{"formula": "HfSi5C6", "sg": "R3, #146", "xc": "PET-OMAD-S (machine-learned potential)", "elastic constant C44 [GPa]": 124.2, "Poisson's ratio (Hill average)": 0.240, "longitudinal speed of sound in a polycrystal [km/s]": 8.575, "transverse speed of sound in a polycrystal [km/s]": 5.013, "elastic Debye temperature [K]": 741.0}
{"formula": "HfRhCuAl", "sg": "F-43m, #216", "xc": "HISS", "elastic constant C44 [GPa]": 54.14, "Poisson's ratio (Hill average)": 0.383, "longitudinal speed of sound in a polycrystal [km/s]": 4.775, "transverse speed of sound in a polycrystal [km/s]": 2.082, "elastic Debye temperature [K]": 282.9}
{"formula": "MgHg2WN4", "sg": "I-42m, #121", "xc": "PET-MAD-S 1.6 (machine-learned potential)", "elastic constant C44 [GPa]": 34.54, "Poisson's ratio (Hill average)": 0.351, "longitudinal speed of sound in a polycrystal [km/s]": 4.110, "transverse speed of sound in a polycrystal [km/s]": 1.966, "elastic Debye temperature [K]": 266.9}
{"formula": "ordered LuTe0.5S0.5", "sg": "R-3m, #166", "xc": "SevenNet-l3i5 (machine-learned potential)", "elastic constant C44 [GPa]": 44.61, "Poisson's ratio (Hill average)": 0.305, "longitudinal speed of sound in a polycrystal [km/s]": 3.705, "transverse speed of sound in a polycrystal [km/s]": 1.964, "elastic Debye temperature [K]": 227.8}
{"formula": "KNaHfF6", "sg": "P312", "xc": "SevenNet-0 (machine-learned potential)", "elastic constant C44 [GPa]": 10.83, "Poisson's ratio (Hill average)": 0.306, "longitudinal speed of sound in a polycrystal [km/s]": 3.063, "transverse speed of sound in a polycrystal [km/s]": 1.619, "elastic Debye temperature [K]": 205.0}
{"formula": "ordered In0.125Ga0.375Al0.5P", "sg": "R3m, #160", "xc": "PET-OMat-S (machine-learned potential)", "elastic constant C44 [GPa]": 39.96, "Poisson's ratio (Hill average)": 0.253, "Vickers hardness (empirical estimate) [GPa]": 6.805, "longitudinal speed of sound in a polycrystal [km/s]": 6.448, "transverse speed of sound in a polycrystal [km/s]": 3.708, "elastic Debye temperature [K]": 440.8}
{"formula": "TiNbC", "sg": "I41md", "xc": "SevenNet-l3i5 (machine-learned potential)", "elastic constant C44 [GPa]": 69.26, "Poisson's ratio (Hill average)": 0.305, "longitudinal speed of sound in a polycrystal [km/s]": 5.852, "transverse speed of sound in a polycrystal [km/s]": 3.100, "elastic Debye temperature [K]": 429.7}
{"formula": "Ba3Ag2Cd2As4", "sg": "P-3m1, #164", "xc": "MACE-MPA-0 (machine-learned potential)", "elastic constant C44 [GPa]": 23.33, "Poisson's ratio (Hill average)": 0.254, "longitudinal speed of sound in a polycrystal [km/s]": 3.633, "transverse speed of sound in a polycrystal [km/s]": 2.086, "elastic Debye temperature [K]": 226.3}
{"formula": "Ag3TiAl4", "sg": "P4/mmm", "xc": "MACE-MPA-0 (machine-learned potential)", "elastic constant C44 [GPa]": 15.72, "Poisson's ratio (Hill average)": 0.374, "longitudinal speed of sound in a polycrystal [km/s]": 4.554, "transverse speed of sound in a polycrystal [km/s]": 2.043, "elastic Debye temperature [K]": 270.1}
{"formula": "PdInSn", "sg": "P63mc", "xc": "PET-OMat-S (machine-learned potential)", "elastic constant C44 [GPa]": 21.03, "Poisson's ratio (Hill average)": 0.408, "longitudinal speed of sound in a polycrystal [km/s]": 3.110, "transverse speed of sound in a polycrystal [km/s]": 1.223, "elastic Debye temperature [K]": 144.8}
{"formula": "CaScCu2Pb2", "sg": "P-3m1, #164", "xc": "MACE-MPA-0 (machine-learned potential)", "elastic constant C44 [GPa]": 27.30, "Poisson's ratio (Hill average)": 0.264, "longitudinal speed of sound in a polycrystal [km/s]": 3.389, "transverse speed of sound in a polycrystal [km/s]": 1.918, "elastic Debye temperature [K]": 225.3}
{"formula": "AuInTe2", "sg": "I-42d", "xc": "PET-OMat-S (machine-learned potential)", "elastic constant C44 [GPa]": 21.66, "Poisson's ratio (Hill average)": 0.339, "longitudinal speed of sound in a polycrystal [km/s]": 3.029, "transverse speed of sound in a polycrystal [km/s]": 1.496, "elastic Debye temperature [K]": 153.6}
{"formula": "ordered Rb2Se0.5Te0.5", "sg": "R-3m, #166", "xc": "PET-OMat-S+D3(BJ) (machine-learned potential)", "elastic constant C44 [GPa]": 6.53, "Poisson's ratio (Hill average)": 0.317, "longitudinal speed of sound in a polycrystal [km/s]": 2.576, "transverse speed of sound in a polycrystal [km/s]": 1.335, "elastic Debye temperature [K]": 123.8}
{"formula": "LiLuTe2", "sg": "R-3m, #166", "xc": "PET-MAD-S 1.6 (machine-learned potential)", "elastic constant C44 [GPa]": 16.92, "Poisson's ratio (Hill average)": 0.238, "longitudinal speed of sound in a polycrystal [km/s]": 3.149, "transverse speed of sound in a polycrystal [km/s]": 1.847, "elastic Debye temperature [K]": 202.4}
{"formula": "Li2SrPbBi2", "sg": "P-3m1, #164", "xc": "PBEsol", "elastic constant C44 [GPa]": 29.97, "Poisson's ratio (Hill average)": 0.219, "longitudinal speed of sound in a polycrystal [km/s]": 3.000, "transverse speed of sound in a polycrystal [km/s]": 1.800, "elastic Debye temperature [K]": 197.5}
{"formula": "RuZnGa2", "sg": "P4/mmm", "xc": "PBEsol", "elastic constant C44 [GPa]": 73.68, "Drude plasma energy (mean over directions) [eV]": 5.663, "Drude plasma energy (in the basal plane) [eV]": 5.552, "Drude plasma energy (along c) [eV]": 5.879, "resistivity times mean free path, ρλ (mean over directions) [10⁻¹⁶ Ω m²]": 9.622, "resistivity times mean free path, ρλ (in the basal plane) [10⁻¹⁶ Ω m²]": 9.698}
{"formula": "GaAl2BAs4", "sg": "P3m1, #156", "xc": "PBEsol", "elastic constant C44 [GPa]": 35.69, "Poisson's ratio (Hill average)": 0.266, "Vickers hardness (empirical estimate) [GPa]": 6.614, "longitudinal speed of sound in a polycrystal [km/s]": 5.580, "transverse speed of sound in a polycrystal [km/s]": 3.153, "elastic Debye temperature [K]": 381.8}
{"formula": "CdInAsS", "sg": "R3m, #160", "xc": "PBEsol", "elastic constant C44 [GPa]": 18.92, "Poisson's ratio (Hill average)": 0.328, "longitudinal speed of sound in a polycrystal [km/s]": 4.077, "transverse speed of sound in a polycrystal [km/s]": 2.061, "elastic Debye temperature [K]": 230.7}
{"formula": "NaKHgTe", "sg": "F-43m, #216", "xc": "PBEsol", "elastic constant C44 [GPa]": 8.43, "Poisson's ratio (Hill average)": 0.295, "longitudinal speed of sound in a polycrystal [km/s]": 2.487, "transverse speed of sound in a polycrystal [km/s]": 1.341, "elastic Debye temperature [K]": 142.8}
{"formula": "Cd2Mg4S3Se3", "sg": "P3m1", "xc": "PET-MAD-S 1.6 (machine-learned potential)", "elastic constant C44 [GPa]": 15.92, "Poisson's ratio (Hill average)": 0.346, "longitudinal speed of sound in a polycrystal [km/s]": 4.636, "transverse speed of sound in a polycrystal [km/s]": 2.249, "elastic Debye temperature [K]": 256.4}
{"formula": "ZrRhAuZn", "sg": "I-4m2, #119", "xc": "MACE-MPA-0 (machine-learned potential)", "elastic constant C44 [GPa]": 62.57, "Poisson's ratio (Hill average)": 0.373}
{"formula": "Mg3CdZn2O6", "sg": "P3m1", "xc": "PET-MAD-S 1.6+D3(BJ) (machine-learned potential)", "elastic constant C44 [GPa]": 29.92, "Poisson's ratio (Hill average)": 0.374, "longitudinal speed of sound in a polycrystal [km/s]": 6.128, "transverse speed of sound in a polycrystal [km/s]": 2.748, "elastic Debye temperature [K]": 399.3}
{"formula": "Ca4AsSe2Cl", "sg": "I4/mmm, #139", "xc": "PBE0", "elastic constant C44 [GPa]": 25.57, "Poisson's ratio (Hill average)": 0.220, "longitudinal speed of sound in a polycrystal [km/s]": 5.011, "transverse speed of sound in a polycrystal [km/s]": 3.004, "elastic Debye temperature [K]": 332.9}
{"formula": "ScZrZn4Ga2", "sg": "P-6m2, #187", "xc": "MACE-MPA-0 (machine-learned potential)", "elastic constant C44 [GPa]": 52.75, "Poisson's ratio (Hill average)": 0.290, "longitudinal speed of sound in a polycrystal [km/s]": 4.559, "transverse speed of sound in a polycrystal [km/s]": 2.478, "elastic Debye temperature [K]": 320.9}
{"formula": "Be2Mg3Se5", "sg": "R3m, #160", "xc": "MACE-MPA-0 (machine-learned potential)", "elastic constant C44 [GPa]": 15.05, "Poisson's ratio (Hill average)": 0.330, "longitudinal speed of sound in a polycrystal [km/s]": 4.969, "transverse speed of sound in a polycrystal [km/s]": 2.502, "elastic Debye temperature [K]": 293.4}
{"formula": "AlRuPdIn", "sg": "F-43m, #216", "xc": "PBEsol", "elastic constant C44 [GPa]": 76.65, "Poisson's ratio (Hill average)": 0.373, "longitudinal speed of sound in a polycrystal [km/s]": 5.055, "transverse speed of sound in a polycrystal [km/s]": 2.276, "elastic Debye temperature [K]": 309.1}
{"formula": "ordered HgBeS0.5Se1.5", "sg": "P3m1, #156", "xc": "PBEsol", "elastic constant C44 [GPa]": 11.25, "Poisson's ratio (Hill average)": 0.361, "longitudinal speed of sound in a polycrystal [km/s]": 3.626, "transverse speed of sound in a polycrystal [km/s]": 1.690, "elastic Debye temperature [K]": 203.4}
{"formula": "IrCu", "sg": "P4mm, #99", "xc": "PET-OMat-S (machine-learned potential)", "elastic constant C44 [GPa]": 115.5, "Poisson's ratio (Hill average)": 0.303, "longitudinal speed of sound in a polycrystal [km/s]": 4.634, "transverse speed of sound in a polycrystal [km/s]": 2.464, "elastic Debye temperature [K]": 345.6}
{"formula": "HgZn2S2Te", "sg": "P3m1, #156", "xc": "PBEsol", "elastic constant C44 [GPa]": 19.50, "Poisson's ratio (Hill average)": 0.337, "longitudinal speed of sound in a polycrystal [km/s]": 3.849, "transverse speed of sound in a polycrystal [km/s]": 1.910, "elastic Debye temperature [K]": 221.0}
{"formula": "HfPdCuSi2", "sg": "I-4m2", "xc": "MACE-MPA-0 (machine-learned potential)", "elastic constant C44 [GPa]": 73.10, "Poisson's ratio (Hill average)": 0.332, "longitudinal speed of sound in a polycrystal [km/s]": 5.238, "transverse speed of sound in a polycrystal [km/s]": 2.629, "elastic Debye temperature [K]": 357.4}
{"formula": "Sc2Sn", "sg": "P63/mmc", "xc": "SevenNet-l3i5 (machine-learned potential)", "elastic constant C44 [GPa]": 15.41, "Poisson's ratio (Hill average)": 0.356, "longitudinal speed of sound in a polycrystal [km/s]": 4.265, "transverse speed of sound in a polycrystal [km/s]": 2.018, "elastic Debye temperature [K]": 238.1}
{"formula": "LaPd2Au", "sg": "P4/mmm, #123", "xc": "PET-OMAD-S (machine-learned potential)", "elastic constant C44 [GPa]": 23.55, "Poisson's ratio (Hill average)": 0.402, "longitudinal speed of sound in a polycrystal [km/s]": 3.400, "transverse speed of sound in a polycrystal [km/s]": 1.377, "elastic Debye temperature [K]": 173.8}